Calculated properties

formula, symmetry, functional, formation energy [eV per atom], lab value
GdY₂Sc₃O₆(O₂)₃, Cm, DFT-r2SCAN, -3.1, -
BaCuGa, Pnma, DFT-r2SCAN, -0.2, -
BaOsF6, R-3, DFT-r2SCAN, -2.8, -
Li₄MgGe₂Se₇, Cc, r²SCAN+rVV10, -1.0, -
tapiolite-(Mn) (manganese tantalate), -, PBE0, -2.8, -
LiSrN, P4/mmm, r²SCAN+rVV10, -0.5, -
MgSeO4·2H2O, R3, DFT-r2SCAN, -1.3, -
SrMgCdP₂, P2₁/c, DFT-PBEsol, -0.8, -
SiC₃, I-42d, r²SCAN+rVV10, 0.3, -
ZrIn, Cmcm, DFT-r2SCAN, -0.4, -
orthorhombic palladium monosilicide, -, DFT-r2SCAN, -0.5, formation enthalpy = -0.28 eV/atom
Ba₃ScHfZrO₈F, Imma, DFT-HSE06, -3.5, -
InOCl, Pmmn, r²SCAN+rVV10, -1.7, -
Sc₂GeTe₄, C2/m, r²SCAN+rVV10, -1.0, -
yttrium oxyborate (Y₃BO₆), Pnma, DFT-HSE06, -3.4, -
Ta4Nb3Te14, P3, r²SCAN+rVV10, -0.5, -
InAlGeO5, Pbam, DFT-r2SCAN, -2.3, -
MoIr, Pmma, DFT-r2SCAN, -0.3, -
Cs2InBTe5, P1, r²SCAN+rVV10, -0.6, -
Sr₃Bi₃O₇, P2₁/m, r²SCANh, -2.1, -
Li4La3Ag4As6, Cm, DFT-r2SCAN, -0.9, -
Ni15MnO16, P-1, r²SCAN+U, -1.3, -
ScTaGe, I4/mmm, DFT-r2SCAN, -0.6, -
Se₃O₄, P3₁21, DFT-r2SCAN, -0.5, -
YHf2Ta4N8, P2/m, DFT-r2SCAN, -1.5, -
Au₈GeAs₁₅, P1, DFT-r2SCAN, 0.0, -
Fe₃Al₃Si₂, P1, DFT-r2SCAN, -0.2, -
Sc₂NbAlC₂, P6₃/mmc, DFT-r2SCAN, -0.7, -
La₁₀Si₈O₃, P6/mmm, DFT-r2SCAN, -1.5, -
BaRu(SO₄)₂, C2/m, HSEsol, -1.8, -
ZrCoGa2Al3, Cmmm, DFT-r2SCAN, -0.5, -
CaLuAl3O7, P-1, DFT-HSE06, -3.2, -